Relaxed structures from a DFT study of Pd on Si's site at the Lomer edge dislocation in Si (Fd-3m)

They can include metastable forms and reference structures, such as a clean host or a free molecule. Learned potentials proposed many of the starting structures, and made any amorphous part.

The defect in the dipole's cell (PdSi559), relaxed in r2SCAN:
560
Lattice="19.118 -19.3038 -1.9265 19.1181 19.3038 1.9234 0 0 15.3992" pbc="T T T"
Si 19.197 -17.246 -0.002
Si 21.214 -15.863 -0.002
Si 17.387 -15.839 -0.002
Si 15.897 -11.674 -0.001
Si 19.63 -11.734 -0.002
Si 23.47 -11.727 -0.002
Si 12.125 -11.559 -0.002
Si 25.449 -10.362 -0.002
Si 14.049 -10.293 -0.001
Si 17.787 -10.31 -0.001
Si 21.553 -10.338 -0.002
Si 8.275 -6.473 0.001
Si 12.115 -6.474 0
Si 15.83 -6.305 -0.001
Si 19.541 -6.175 -0.002
Si 23.409 -6.15 -0.002
Si 27.366 -6.03 -0.002
Si 31.288 -6.045 -0.002
Si 10.195 -5.238 0
Si 6.492 -5.023 0
Si 13.898 -5.023 0
Si 17.582 -4.808 -0.002
Si 21.409 -4.784 -0.002
Si 25.305 -4.727 -0.002
Si 33.346 -4.74 -0.002
Si 29.341 -4.582 -0.002
Si 9.004 -1.244 -0.001
Si 11.386 -1.245 0
Si 5.412 -0.764 0
Si 14.976 -0.762 -0.001
Si 1.543 -0.707 0
Si 18.851 -0.69 -0.001
Si 26.731 -0.697 -0.005
Si 35.909 -0.666 -0.003
Si 31.968 -0.55 -0.002
Si 22.781 -0.497 -0.001
Si 23.973 2.114 1.815
Si 18.85 -18.59 1.924
Si 17.578 -14.482 1.923
Si 21.394 -14.491 1.923
Si 19.53 -13.102 1.923
Si 23.395 -13.13 1.923
Si 15.826 -12.988 1.924
Si 10.192 -9.017 1.926
Si 14.051 -9.008 1.924
Si 17.789 -8.972 1.923
Si 21.556 -8.945 1.921
Si 25.453 -8.926 1.922
Si 29.316 -8.925 1.923
Si 8.263 -7.748 1.925
Si 12.124 -7.749 1.926
Si 15.895 -7.619 1.924
Si 23.474 -7.558 1.92
Si 19.635 -7.547 1.921
Si 27.382 -7.479 1.922
Si 10.196 -3.993 1.925
Si 6.585 -3.722 1.925
Si 13.807 -3.722 1.925
Si 17.396 -3.449 1.921
Si 21.248 -3.376 1.894
Si 25.209 -3.324 1.92
Si 33.477 -3.343 1.924
Si 29.364 -3.15 1.948
Si 8.507 -2.478 1.924
Si 11.885 -2.478 1.925
Si 4.989 -2.098 1.925
Si 15.402 -2.096 1.924
Si 19.204 -2.035 1.918
Si 23.119 -1.954 1.896
Si 35.578 -2.02 1.923
Si 27.163 -1.949 1.922
Si 31.585 -1.902 1.925
Si 7.936 1.897 1.925
Si 12.44 1.897 1.924
Si 3.937 2.025 1.925
Si 16.432 2.028 1.925
Si 20.272 2.08 1.926
Si 34.518 2.101 1.921
Si 27.614 2.434 1.89
Si 30.998 2.48 1.919
Si 10.188 3.113 1.924
Si 6.042 3.346 1.924
Si 14.331 3.347 1.925
Si 18.262 3.452 1.927
Si 22.059 3.513 1.926
Si 25.67 3.659 1.872
Si 32.921 3.725 1.923
Si 29.287 3.972 1.913
Si 8.256 7.488 1.924
Si 12.128 7.486 1.925
Si 16.032 7.574 1.926
Si 19.867 7.578 1.928
Si 23.61 7.627 1.922
Si 27.377 7.743 1.923
Si 10.194 8.93 1.925
Si 14.056 8.936 1.925
Si 17.946 8.967 1.927
Si 21.721 8.988 1.925
Si 25.456 9.01 1.924
Si 29.31 9.008 1.924
Si 23.683 12.994 1.924
Si 16.116 13.138 1.925
Si 19.98 13.11 1.925
Si 18.117 14.499 1.924
Si 21.931 14.489 1.924
Si 19.199 -17.246 3.849
Si 21.215 -15.862 3.848
Si 17.389 -15.838 3.848
Si 15.896 -11.674 3.849
Si 19.629 -11.733 3.847
Si 23.469 -11.726 3.847
Si 12.123 -11.563 3.845
Si 25.449 -10.362 3.847
Si 14.046 -10.295 3.847
Si 17.786 -10.31 3.848
Si 21.552 -10.337 3.847
Si 15.831 -6.305 3.848
Si 19.548 -6.164 3.835
Si 23.405 -6.152 3.844
Si 27.362 -6.033 3.849
Si 10.195 -5.239 3.85
Si 17.582 -4.806 3.845
Si 21.419 -4.766 3.829
Si 25.299 -4.732 3.842
Si 33.344 -4.74 3.85
Si 9.003 -1.243 3.849
Si 11.384 -1.244 3.85
Si 14.974 -0.763 3.849
Si 1.541 -0.707 3.85
Si 18.846 -0.699 3.847
Si 22.721 -0.655 3.844
Si 35.905 -0.664 3.847
Si 26.682 -0.56 3.808
Si 31.965 -0.543 3.846
Si 7.545 0.546 3.85
Si 12.838 0.547 3.849
Si 16.778 0.674 3.848
Si 20.652 0.725 3.841
Si 24.529 0.765 3.764
Si 34.097 0.769 3.847
Si 28.12 1.241 3.84
Si 30.504 1.245 3.843
Si 10.19 4.575 3.85
Si 6.168 4.745 3.849
Si 25.588 4.981 3.819
Si 33.017 5.026 3.847
Si 29.305 5.223 3.837
Si 8.229 6.04 3.849
Si 23.68 6.302 3.839
Si 27.374 6.442 3.829
Si 31.225 6.465 3.843
Si 25.457 10.293 3.849
Si 23.615 11.682 3.849
Si 22.121 15.844 3.849
Si 18.299 15.869 3.85
Si 20.313 17.252 3.849
Si 8.275 -6.474 3.851
Si 12.114 -6.477 3.852
Si 31.292 -6.051 3.859
Si 6.493 -5.024 3.851
Si 13.898 -5.025 3.85
Si 29.342 -4.597 3.86
Si 5.411 -0.764 3.85
Si 3.604 0.671 3.85
Si 14.211 4.744 3.851
Si 18.098 4.817 3.853
Si 21.904 4.841 3.863
Si 12.151 6.038 3.85
Si 16.1 6.174 3.852
Si 19.955 6.213 3.855
Si 21.725 10.322 3.85
Si 14.061 10.368 3.851
Si 17.954 10.353 3.853
Si 16.038 11.738 3.852
Si 19.88 11.743 3.85
Si 12.139 11.816 3.852
Si 24.104 2.098 5.74
Si 18.85 -18.59 5.774
Si 17.58 -14.481 5.773
Si 21.394 -14.491 5.773
Si 19.531 -13.1 5.773
Si 23.395 -13.129 5.773
Si 15.828 -12.986 5.775
Si 10.184 -9.032 5.774
Si 14.049 -9.011 5.773
Si 17.792 -8.967 5.769
Si 21.554 -8.944 5.771
Si 25.45 -8.926 5.772
Si 29.315 -8.925 5.774
Si 8.263 -7.752 5.775
Si 12.117 -7.76 5.774
Si 15.893 -7.619 5.772
Si 23.472 -7.557 5.77
Si 19.638 -7.538 5.765
Si 27.379 -7.479 5.773
Si 10.194 -3.992 5.774
Si 6.584 -3.721 5.775
Si 13.805 -3.722 5.774
Si 17.391 -3.452 5.772
Si 21.222 -3.419 5.769
Si 25.17 -3.337 5.769
Si 33.466 -3.339 5.773
Si 29.32 -3.112 5.769
Si 8.506 -2.477 5.774
Si 11.883 -2.478 5.774
Si 4.987 -2.097 5.775
Si 15.4 -2.096 5.773
Si 19.199 -2.044 5.771
Si 23.067 -2.009 5.771
Si 35.571 -2.017 5.772
Si 27.059 -1.887 5.76
Si 31.571 -1.892 5.772
Si 7.937 1.897 5.774
Si 12.445 1.896 5.774
Si 3.937 2.025 5.775
Si 16.446 2.024 5.774
Si 20.304 2.059 5.772
Si 34.521 2.102 5.772
Si 27.623 2.471 5.767
Si 31.001 2.477 5.77
Si 10.19 3.113 5.774
Si 6.042 3.346 5.774
Si 14.339 3.345 5.774
Si 18.286 3.441 5.773
Si 22.115 3.462 5.767
Si 25.701 3.714 5.765
Si 32.923 3.725 5.772
Si 29.309 3.989 5.77
Si 8.256 7.488 5.774
Si 12.129 7.485 5.775
Si 16.034 7.573 5.777
Si 19.872 7.571 5.78
Si 23.615 7.616 5.77
Si 27.368 7.722 5.762
Si 10.194 8.93 5.775
Si 14.057 8.936 5.777
Si 17.95 8.963 5.778
Si 21.725 8.98 5.772
Si 25.457 9.004 5.771
Si 29.302 8.994 5.766
Si 23.684 12.993 5.775
Si 16.116 13.139 5.776
Si 19.98 13.109 5.776
Si 18.117 14.498 5.775
Si 21.932 14.488 5.775
Si 19.199 -17.246 7.698
Si 21.215 -15.862 7.698
Si 17.39 -15.838 7.698
Si 15.9 -11.669 7.698
Si 19.629 -11.731 7.698
Si 23.468 -11.726 7.697
Si 12.124 -11.563 7.702
Si 25.448 -10.362 7.697
Si 14.047 -10.294 7.7
Si 17.791 -10.301 7.698
Si 21.552 -10.335 7.697
Si 8.274 -6.474 7.699
Si 12.112 -6.477 7.696
Si 15.828 -6.306 7.698
Si 19.536 -6.18 7.698
Si 23.401 -6.156 7.697
Si 27.355 -6.03 7.697
Si 31.279 -6.034 7.697
Si 10.194 -5.239 7.698
Si 6.492 -5.024 7.699
Si 13.896 -5.026 7.697
Si 17.579 -4.809 7.698
Si 21.401 -4.792 7.698
Si 25.293 -4.731 7.697
Si 33.339 -4.736 7.697
Si 29.317 -4.567 7.697
Si 9.003 -1.243 7.699
Si 11.385 -1.245 7.699
Si 5.411 -0.764 7.7
Si 14.975 -0.763 7.698
Si 1.541 -0.707 7.7
Si 18.848 -0.703 7.698
Si 22.724 -0.659 7.698
Si 35.905 -0.664 7.697
Si 26.669 -0.547 7.697
Si 31.963 -0.543 7.697
Si 7.545 0.546 7.699
Si 12.84 0.546 7.699
Si 3.604 0.671 7.7
Si 16.782 0.671 7.699
Si 20.657 0.717 7.698
Si 24.533 0.765 7.698
Si 34.097 0.769 7.697
Si 28.122 1.245 7.697
Si 30.505 1.247 7.698
Si 10.191 4.574 7.699
Si 6.168 4.745 7.699
Si 14.215 4.742 7.699
Si 18.109 4.809 7.698
Si 21.929 4.813 7.699
Si 25.603 5.012 7.699
Si 33.018 5.026 7.698
Si 29.312 5.232 7.698
Si 8.23 6.04 7.699
Si 12.153 6.037 7.699
Si 16.108 6.168 7.699
Si 19.974 6.195 7.699
Si 23.681 6.306 7.698
Si 27.387 6.461 7.698
Si 31.231 6.47 7.697
Si 21.728 10.315 7.699
Si 25.459 10.287 7.698
Si 14.062 10.366 7.704
Si 17.954 10.354 7.7
Si 16.038 11.738 7.7
Si 19.883 11.739 7.699
Si 23.616 11.677 7.698
Si 12.14 11.813 7.706
Si 22.119 15.845 7.699
Si 18.294 15.871 7.699
Si 20.31 17.253 7.698
Si 18.85 -18.59 9.623
Si 17.579 -14.481 9.623
Si 21.394 -14.491 9.623
Si 19.531 -13.101 9.623
Si 23.394 -13.129 9.622
Si 15.828 -12.985 9.622
Si 10.193 -9.016 9.623
Si 14.052 -9.007 9.624
Si 17.793 -8.967 9.628
Si 21.555 -8.944 9.624
Si 25.451 -8.926 9.623
Si 29.315 -8.925 9.621
Si 8.263 -7.748 9.624
Si 12.125 -7.749 9.623
Si 15.896 -7.617 9.624
Si 23.472 -7.557 9.624
Si 19.639 -7.539 9.63
Si 27.379 -7.479 9.622
Si 10.194 -3.993 9.623
Si 6.584 -3.722 9.624
Si 13.804 -3.723 9.622
Si 17.39 -3.453 9.624
Si 21.222 -3.419 9.626
Si 25.17 -3.336 9.626
Si 33.467 -3.34 9.623
Si 29.32 -3.112 9.626
Si 8.506 -2.477 9.623
Si 11.883 -2.478 9.624
Si 4.987 -2.098 9.624
Si 15.399 -2.097 9.623
Si 19.199 -2.044 9.625
Si 23.067 -2.009 9.625
Si 35.572 -2.018 9.622
Si 27.06 -1.887 9.634
Si 31.571 -1.893 9.623
Si 7.937 1.897 9.624
Si 12.445 1.896 9.624
Si 3.937 2.025 9.624
Si 16.446 2.024 9.623
Si 20.304 2.059 9.624
Si 34.522 2.103 9.622
Si 27.623 2.471 9.628
Si 31.001 2.477 9.626
Si 10.19 3.113 9.624
Si 6.042 3.346 9.624
Si 14.339 3.344 9.624
Si 18.286 3.441 9.624
Si 22.116 3.462 9.63
Si 25.701 3.714 9.632
Si 32.923 3.724 9.623
Si 29.309 3.989 9.625
Si 8.255 7.488 9.624
Si 12.129 7.484 9.624
Si 16.037 7.569 9.622
Si 19.873 7.57 9.618
Si 23.616 7.615 9.627
Si 27.368 7.722 9.635
Si 10.193 8.928 9.624
Si 14.06 8.93 9.623
Si 17.951 8.961 9.621
Si 21.726 8.98 9.625
Si 25.458 9.004 9.625
Si 29.303 8.994 9.629
Si 23.682 12.993 9.622
Si 16.112 13.141 9.624
Si 19.978 13.11 9.622
Si 18.115 14.499 9.623
Si 21.93 14.488 9.623
Si 24.104 2.098 9.657
Si 19.198 -17.246 11.548
Si 21.214 -15.863 11.547
Si 17.387 -15.839 11.548
Si 15.897 -11.674 11.548
Si 19.63 -11.733 11.548
Si 23.469 -11.726 11.547
Si 12.125 -11.559 11.55
Si 25.449 -10.362 11.548
Si 14.049 -10.293 11.548
Si 17.787 -10.309 11.549
Si 21.553 -10.337 11.548
Si 8.275 -6.473 11.549
Si 12.116 -6.473 11.549
Si 15.831 -6.304 11.55
Si 31.293 -6.052 11.536
Si 27.362 -6.033 11.546
Si 10.195 -5.238 11.549
Si 6.493 -5.023 11.549
Si 13.899 -5.023 11.549
Si 33.345 -4.741 11.545
Si 29.343 -4.598 11.534
Si 9.003 -1.244 11.549
Si 11.384 -1.245 11.549
Si 5.411 -0.764 11.549
Si 14.974 -0.764 11.548
Si 1.541 -0.707 11.549
Si 18.847 -0.699 11.55
Si 35.906 -0.665 11.547
Si 31.965 -0.544 11.548
Si 7.545 0.546 11.549
Si 12.838 0.546 11.549
Si 3.604 0.67 11.549
Si 16.778 0.673 11.549
Si 34.098 0.768 11.547
Si 10.19 4.574 11.549
Si 6.167 4.745 11.549
Si 14.211 4.743 11.548
Si 18.098 4.816 11.545
Si 21.905 4.84 11.535
Si 33.019 5.028 11.547
Si 8.229 6.039 11.549
Si 12.151 6.037 11.548
Si 16.101 6.172 11.547
Si 19.957 6.211 11.543
Si 21.725 10.322 11.547
Si 25.457 10.293 11.547
Si 14.063 10.365 11.544
Si 17.954 10.353 11.545
Si 16.038 11.737 11.546
Si 19.88 11.743 11.547
Si 23.615 11.682 11.547
Si 12.14 11.813 11.541
Si 22.119 15.845 11.548
Si 18.294 15.87 11.548
Si 20.311 17.253 11.548
Si 19.549 -6.164 11.56
Si 23.405 -6.152 11.551
Si 17.583 -4.806 11.551
Si 21.419 -4.766 11.566
Si 25.299 -4.731 11.553
Si 22.721 -0.655 11.552
Si 26.683 -0.56 11.587
Si 20.653 0.725 11.555
Si 24.53 0.765 11.632
Si 28.121 1.241 11.555
Si 30.504 1.244 11.553
Si 25.588 4.98 11.579
Si 29.306 5.224 11.558
Si 23.681 6.302 11.557
Si 27.375 6.442 11.567
Si 31.226 6.465 11.551
Si 29.366 -3.151 13.447
Si 18.852 -18.591 13.473
Si 17.579 -14.482 13.473
Si 21.394 -14.492 13.472
Si 19.531 -13.102 13.472
Si 23.395 -13.13 13.472
Si 15.827 -12.988 13.473
Si 10.192 -9.016 13.474
Si 14.051 -9.008 13.473
Si 17.789 -8.972 13.473
Si 21.556 -8.945 13.473
Si 25.453 -8.926 13.473
Si 29.316 -8.925 13.472
Si 8.263 -7.748 13.474
Si 12.124 -7.749 13.474
Si 15.895 -7.619 13.474
Si 23.474 -7.558 13.474
Si 19.635 -7.547 13.475
Si 27.382 -7.479 13.473
Si 10.196 -3.992 13.474
Si 6.585 -3.721 13.474
Si 13.808 -3.721 13.474
Si 17.397 -3.449 13.475
Si 21.249 -3.376 13.501
Si 25.21 -3.324 13.474
Si 33.478 -3.344 13.471
Si 8.507 -2.477 13.474
Si 11.885 -2.478 13.474
Si 4.989 -2.098 13.475
Si 15.403 -2.095 13.474
Si 19.204 -2.035 13.479
Si 23.119 -1.953 13.5
Si 27.165 -1.95 13.47
Si 35.578 -2.02 13.471
Si 31.586 -1.903 13.469
Si 7.936 1.897 13.474
Si 12.44 1.896 13.474
Si 3.937 2.024 13.474
Si 16.433 2.027 13.473
Si 20.273 2.08 13.47
Si 34.519 2.101 13.473
Si 27.615 2.434 13.504
Si 30.999 2.481 13.477
Si 10.188 3.113 13.474
Si 6.042 3.346 13.474
Si 14.331 3.346 13.474
Si 18.263 3.451 13.471
Si 22.062 3.51 13.472
Si 25.672 3.658 13.525
Si 32.922 3.725 13.47
Si 29.288 3.973 13.482
Si 8.256 7.488 13.473
Si 12.128 7.486 13.473
Si 16.032 7.574 13.472
Si 19.867 7.578 13.469
Si 23.61 7.627 13.474
Si 27.377 7.743 13.473
Si 10.193 8.93 13.473
Si 14.055 8.936 13.472
Si 17.946 8.967 13.471
Si 21.721 8.988 13.472
Si 25.456 9.01 13.473
Si 29.31 9.008 13.471
Si 23.683 12.994 13.472
Si 16.116 13.137 13.472
Si 19.979 13.11 13.473
Si 18.117 14.499 13.473
Si 21.931 14.488 13.473
Si 23.978 2.112 13.583
Si 7.546 0.546 15.399
Si 12.839 0.547 15.399
Si 3.605 0.67 15.399
Si 16.779 0.679 15.399
Si 20.648 0.753 15.398
Pd 24.709 0.763 15.402
Si 34.098 0.763 15.396
Si 28.124 1.152 15.397
Si 30.513 1.24 15.397
Si 10.189 4.575 15.399
Si 6.167 4.745 15.398
Si 14.208 4.745 15.399
Si 18.094 4.819 15.398
Si 21.89 4.858 15.398
Si 25.603 5.03 15.398
Si 33.018 5.026 15.397
Si 29.308 5.232 15.397
Si 8.229 6.04 15.399
Si 12.149 6.039 15.399
Si 16.097 6.175 15.399
Si 19.947 6.224 15.398
Si 23.672 6.315 15.398
Si 27.391 6.472 15.398
Si 31.229 6.468 15.397
Si 21.724 10.322 15.398
Si 25.457 10.294 15.398
Si 14.061 10.368 15.398
Si 17.954 10.353 15.399
Si 16.038 11.738 15.398
Si 19.88 11.744 15.398
Si 23.614 11.682 15.398
Si 12.139 11.816 15.397
Si 22.121 15.845 15.398
Si 18.299 15.869 15.398
Si 20.313 17.252 15.398
